Simulation summary

We ran PBEsol on TiCrN2 (R-3m) (pressurized to 6 GPa) and found that its lattice parameter a is 2.962 Å, its c-axis length is 13.71 Å, its mass density is 6.115 g cm⁻³, its mean nearest-neighbour (NN) spacing is 2.046 Å, its minimum first-shell coordination distance d_min of N is 2.036 Å and its longest N–neighbour distance in the first coordination sphere is 2.078 Å.